Computed values

| compound | space group | case | functional | remark | energy of formation [eV] |
|---|---|---|---|---|---|
| intermetallic MgInAl | I4mm | neutral antisite Al on the Mg sublattice, 27-site supercell, all Δμ = 0 relative to the elemental phases | DFT (LDA) | doubtful: it includes the strain energy of another functional's geometry | 0.4 |
| intermetallic CoCu₆Al | P4/mmm | neutral Co vacancy defect, 32-site supercell, all Δμ = 0 relative to the elemental phases | PET-OMat-S (machine-learned potential) | - | 0.6 |
| rhodium iridium germanide (Rh₃IrGe₄) | Pm | neutral Ge vacancy defect (site 4 of 4), 32-site supercell, all Δμ = 0 relative to the elemental phases | DFT-PBEsol | - | 3.4 |
| intermetallic ScPd₁₄Ag | P4/mmm | neutral O at an interstitial site, 32-site supercell, all Δμ = 0 relative to the elemental phases | MACE-MPA-0 (machine-learned potential) | - | 0.1 |
| hafnium tantalum aluminum carbide (Hf₃TaAl₂C₂) | P3m1 | neutral C interstitial, 32-site supercell, all Δμ = 0 relative to the elemental phases | DFT (r2SCAN) | - | 1.0 |
| ScAg2Zn | P4mm | neutral Sc-on-Zn antisite, 32-atom cell, from the pure elements | DFT (r2SCAN) | - | 0.3 |
| RbMnCl2Br | I4/mcm | neutral Mn vacancy, 40-atom cell, from the pure elements | DFT (r2SCAN) | - | 3.8 |
| ordered GaP₀.₃₇₅As₀.₆₂₅ | P2 | neutral antisite P on the As sublattice (site 2 of 3), 32-site supercell, all Δμ = 0 relative to the elemental phases | hybrid DFT (HSE06) | doubtful: it includes the strain energy of another functional's geometry | -0.1 |
| As1 Nb3 P5 Ta3 | P1 | neutral Ta vacancy defect (next to 4 As and 2 P), 48-site supercell, all Δμ = 0 relative to the elemental phases | DFT-PBEsol | - | 3.6 |
| intermetallic RuIn₂ | P4/mmm | neutral In vacancy defect, In-rich limit, 24-atom supercell | DFT-PBEsol | - | 2.2 |
| As1 La4 Te3 | R3̄m | neutral La vacancy defect (next to 3 As and 3 Te), 32-site supercell, all Δμ = 0 relative to the elemental phases | PET-OMAD-S (machine-learned potential) | - | 2.6 |
| intermetallic V₃Al | Cmmm | neutral vanadium vacancy defect (next to 14 V), Al-rich limit, 36-atom supercell | DFT (r2SCAN) | - | 3.0 |
| intermetallic Y₂TiPt₃Al₄ | P4̄m2 | neutral Al vacancy defect (site 3 of 3), 30-site supercell, all Δμ = 0 relative to the elemental phases | r2SCAN+D3(BJ)-ATM | - | 1.0 |
| ordered Ge₀.₅Si₆.₅C | Cm | neutral O at an interstitial site, 32-site supercell, all Δμ = 0 relative to the elemental phases | DFT (LDA) | doubtful: it includes the strain energy of another functional's geometry | -3.7 |
| molybdenum germanide (Mo₂Ge₃) | C2/m | neutral Ge interstitial, Mo-rich limit, 30-atom supercell | r2SCAN+D3(BJ) | doubtful: it includes the strain energy of another functional's geometry | 0.2 |
| intermetallic PdNiIn₄ | Fmmm | neutral In interstitial, 24-site supercell, all Δμ = 0 relative to the elemental phases | hybrid DFT (HSE06) | doubtful: it includes the strain energy of another functional's geometry | 1.6 |
| gallium aluminum antimonide (Ga₅AlSb₆) | Pm | neutral antisite Ga on the Sb sublattice (site 3 of 6), 24-site supercell, all Δμ = 0 relative to the elemental phases | optB88-vdW | doubtful: it includes the strain energy of another functional's geometry | 1.0 |
| intermetallic NbFe₂In | Fm3̄m | neutral antisite In on the Fe sublattice, 32-site supercell, all Δμ = 0 relative to the elemental phases | OFR2 | doubtful: it includes the strain energy of another functional's geometry | 1.9 |
| intermetallic Fe₄RhPt | F4̄3m | neutral Rh vacancy defect, 24-site supercell, all Δμ = 0 relative to the elemental phases | DFT (r2SCAN) | - | 2.5 |
| thallium zinc iodide (Tl₂ZnI₄) | P2₁ | neutral Zn vacancy defect, 28-site supercell, all Δμ = 0 relative to the elemental phases | r2SCAN+rVV10+SOC | doubtful: it includes the strain energy of another functional's geometry | 3.2 |
| intermetallic Mg₃Pt₁₂Bi | P4/mmm | neutral Mg vacancy defect (site 2 of 2), 32-site supercell, all Δμ = 0 relative to the elemental phases | hybrid DFT (HSE06) | doubtful: it includes the strain energy of another functional's geometry | 3.8 |
| thallium mercury selenide (Tl₂HgSe₂) | P2₁/c | neutral antisite Se on the Hg sublattice, 30-site supercell, all Δμ = 0 relative to the elemental phases | GAM | doubtful: it includes the strain energy of another functional's geometry | 1.0 |
| HfNbTi3C5 | I4mm | neutral C vacancy (next to 6 Ti), 50-atom cell, from the pure elements | r2SCAN+D3(BJ) | - | 1.1 |
| intermetallic Zr₄PtAg | P4/mmm | neutral antisite Pt on the Ag sublattice, 24-site supercell, all Δμ = 0 relative to the elemental phases | DFT (r2SCAN) | - | -1.9 |